{"formula": "MgZnSi2P4", "sg": "I-4", "xc": "GGA-PBEsol", "conduction-band effective mass [m_e]": 0.33}
{"formula": "InGaS2", "sg": "P3m1", "xc": "LDA (VWN)", "conduction-band effective mass [m_e]": 0.15}
{"formula": "Hf2PtSSe5", "sg": "P3m1", "xc": "HSE06", "conduction-band effective mass [m_e]": 0.48}
{"formula": "Ga5As3Se3", "sg": "Pmm2", "xc": "GGA-PBEsol", "conduction-band effective mass [m_e]": 0.07}
{"formula": "Mg2Sn2SSe3", "sg": "Pmm2", "xc": "GGA-PBEsol", "conduction-band effective mass [m_e]": 0.22}
{"formula": "Hf2SnGeO8", "sg": "Cmm2", "xc": "r²SCAN", "conduction-band effective mass [m_e]": 0.46}
{"formula": "TlIn4Br3I2", "sg": "C2/m", "xc": "GGA-PBEsol", "conduction-band effective mass [m_e]": 0.23}
{"formula": "Rb3Bi3Te2SSe3", "sg": "Cm", "xc": "optB88-vdW", "conduction-band effective mass [m_e]": 0.18}
{"formula": "Li2CdSiSe4", "sg": "I-42m", "xc": "GGA-PBEsol", "conduction-band effective mass [m_e]": 0.19}
{"formula": "CsKAgSb", "sg": "P2_1/m", "xc": "GGA-PBEsol", "conduction-band effective mass [m_e]": 0.36}
{"formula": "HfAuIn", "sg": "F-43m", "xc": "LDA", "conduction-band effective mass [m_e]": 0.32}
{"formula": "Zr2Ni2AlSb", "sg": "I-42d", "xc": "GGA-PBEsol", "remark": "doubtful", "conduction-band effective mass [m_e]": 0.58}
{"formula": "Pb4MgS3Se2", "sg": "I4mm", "xc": "r²SCAN", "conduction-band effective mass [m_e]": 0.28}
{"formula": "LaAuS2", "sg": "C2/m", "xc": "LDA (VWN)", "conduction-band effective mass [m_e]": 0.44}
{"formula": "YAsO2S", "sg": "P3m1", "xc": "TASK", "conduction-band effective mass [m_e]": 0.68}
{"formula": "CaS2", "sg": "Cmcm", "xc": "HISS", "conduction-band effective mass [m_e]": 0.39}